{"compound": "Mo3Al", "space_group": "Pm-3n", "system": "Ti migration by the vacancy mechanism, on Mo's site, paired with a vacancy of Mo", "method": "r2SCAN", "remark": "not checked against measurements", "solute–vacancy binding energy (positive = attractive) [eV]": 0.12}
{"compound": "niobium monocarbide", "space_group": "Fm-3m, No. 225", "system": "vacancy-mediated migration of Ge, on C's site, paired with a vacancy of C", "method": "r2SCAN", "remark": "not checked against measurements", "solute–vacancy binding energy (positive = attractive) [eV]": -0.03}
{"compound": "purple gold", "space_group": "Fm-3m, No. 225", "system": "vacancy-mediated migration of Nb, on Al's site, paired with a vacancy of Al", "method": "r2SCAN", "remark": "not checked against measurements", "solute–vacancy binding energy (positive = attractive) [eV]": 0.49}
{"compound": "nickel monoaluminide", "space_group": "Pm-3m, No. 221", "system": "vacancy-mediated migration of Be, on Ni's site, paired with a vacancy of Ni", "method": "r2SCAN", "remark": "not checked against measurements", "solute–vacancy binding energy (positive = attractive) [eV]": 0.02}
{"compound": "tantalum diboride", "space_group": "P6/mmm, No. 191", "system": "vacancy-mediated migration of Nb, on Ta's site, paired with a vacancy of Ta", "method": "r2SCAN", "remark": "not checked against measurements; the ideal crystal is unstable in this method", "solute–vacancy binding energy (positive = attractive) [eV]": -0.01}
{"compound": "titanium disilicide", "space_group": "Cmcm, No. 63", "system": "vacancy-mediated migration of Bi, on Si's site, paired with a vacancy of Si, axes a < c < b", "method": "RPBE on r2SCAN geometries", "remark": "not checked against measurements", "solute–vacancy binding energy (positive = attractive) [eV]": 0.93}
{"compound": "tantalum aluminum carbide (Ta2AlC)", "space_group": "P63/mmc, No. 194", "system": "vacancy-mediated migration of Ti, starting from Ti on Al's site and a vacancy of Al, whose lowest pair has Ti moved to Ta's site", "method": "optB86b-vdW on r2SCAN geometries", "remark": "not checked against measurements; the host rearranges differently round the pair and the lone vacancy", "solute–vacancy binding energy (positive = attractive) [eV]": 0.16}
{"compound": "ZrC", "space_group": "Fm-3m", "system": "Fe migration by the vacancy mechanism, on C's site, paired with a vacancy of C", "method": "PBEsol on r2SCAN geometries", "remark": "not checked against measurements", "solute–vacancy binding energy (positive = attractive) [eV]": 0.33}
{"compound": "Pd2Si", "space_group": "P-62m", "system": "Nb migration by the vacancy mechanism, on Pd's site, paired with a vacancy of Pd", "method": "r2SCAN", "remark": "not checked against measurements", "solute–vacancy binding energy (positive = attractive) [eV]": 0.12}
{"compound": "dinickel silicide", "space_group": "Pnma, No. 62", "system": "vacancy-mediated migration of Mo, on Ni's site, paired with a vacancy of Ni, axes b < a < c", "method": "PBEsol on r2SCAN geometries", "remark": "not checked against measurements", "solute–vacancy binding energy (positive = attractive) [eV]": 0.17}
{"compound": "zirconium disilicide", "space_group": "Cmcm, No. 63", "system": "vacancy-mediated migration of Ir, on Si's site, paired with a vacancy of Si, axes c < a < b", "method": "optB86b-vdW on r2SCAN geometries", "remark": "not checked against measurements", "solute–vacancy binding energy (positive = attractive) [eV]": -0.22}
{"compound": "dititanium nitride", "space_group": "P42/mnm, No. 136", "system": "vacancy-mediated migration of In, on Ti's site, paired with a vacancy of Ti", "method": "PBEsol on r2SCAN geometries", "remark": "not checked against measurements; the host rearranges differently round the pair and the lone vacancy", "solute–vacancy binding energy (positive = attractive) [eV]": 1.09}
{"compound": "rhodium aluminide", "space_group": "Pm-3m, No. 221", "system": "vacancy-mediated migration of Na, on Rh's site, paired with a vacancy of Rh", "method": "RPBE on r2SCAN geometries", "remark": "not checked against measurements", "solute–vacancy binding energy (positive = attractive) [eV]": 0.13}
{"compound": "CuAl2", "space_group": "I4/mcm", "system": "Os migration by the vacancy mechanism, on Al's site, paired with a vacancy of Al", "method": "PBEsol on r2SCAN geometries", "remark": "not checked against measurements", "solute–vacancy binding energy (positive = attractive) [eV]": 0.22}
{"compound": "titanium diboride", "space_group": "P6/mmm, No. 191", "system": "vacancy-mediated migration of Ir, on Ti's site, paired with a vacancy of Ti", "method": "r2SCAN", "remark": "not checked against measurements; may not be converged with the cell's size", "solute–vacancy binding energy (positive = attractive) [eV]": 0.87}
{"compound": "intermetallic Ni2Al3", "space_group": "P-3m1, No. 164", "system": "vacancy-mediated migration of Ag, on Ni's site, paired with a vacancy of Ni", "method": "optB86b-vdW on r2SCAN geometries", "remark": "not checked against measurements", "solute–vacancy binding energy (positive = attractive) [eV]": 0.12}
{"compound": "ScAl", "space_group": "Pm-3m", "system": "Cr migration by the vacancy mechanism, on Sc's site, paired with a vacancy of Sc", "method": "PBEsol on r2SCAN geometries", "remark": "not checked against measurements", "solute–vacancy binding energy (positive = attractive) [eV]": 0.10}
{"compound": "Ti2CN", "space_group": "I41/amd", "system": "Cd migration by the vacancy mechanism, an ordered alloy, on Ti's site, paired with a vacancy of Ti", "method": "optB86b-vdW on r2SCAN geometries", "remark": "not checked against measurements", "solute–vacancy binding energy (positive = attractive) [eV]": 0.03}
{"compound": "molybdenum phosphide", "space_group": "P-6m2, No. 187", "system": "vacancy-mediated migration of Ta, on Mo's site, paired with a vacancy of Mo", "method": "PBEsol on r2SCAN geometries", "remark": "not checked against measurements; a structure wasn't relaxed in its final electronic state", "solute–vacancy binding energy (positive = attractive) [eV]": 0.06}
{"compound": "TiSi", "space_group": "Pnma", "system": "Mn migration by the vacancy mechanism, on Ti's site, paired with a vacancy of Ti, axes b < c < a", "method": "RPBE on r2SCAN geometries", "remark": "not checked against measurements", "solute–vacancy binding energy (positive = attractive) [eV]": 0.21}
{"compound": "niobium diboride", "space_group": "P6/mmm, No. 191", "system": "vacancy-mediated migration of La, on Nb's site, paired with a vacancy of Nb", "method": "PBEsol on r2SCAN geometries", "remark": "not checked against measurements", "solute–vacancy binding energy (positive = attractive) [eV]": 0.02}
{"compound": "tantalum disilicide", "space_group": "P6222, No. 180", "system": "vacancy-mediated migration of K, on Si's site, paired with a vacancy of Si", "method": "optB86b-vdW on r2SCAN geometries", "remark": "not checked against measurements", "solute–vacancy binding energy (positive = attractive) [eV]": 1.88}
{"compound": "Ti3SiC2", "space_group": "P63/mmc", "system": "La migration by the vacancy mechanism, on Si's site, paired with a vacancy of Si", "method": "PBEsol on r2SCAN geometries", "remark": "not checked against measurements", "solute–vacancy binding energy (positive = attractive) [eV]": -0.03}
{"compound": "iridium dioxide", "space_group": "P42/mnm, No. 136", "system": "vacancy-mediated migration of Mo, on Ir's site, paired with a vacancy of Ir", "method": "optB86b-vdW on r2SCAN geometries", "remark": "not checked against measurements", "solute–vacancy binding energy (positive = attractive) [eV]": 1.55}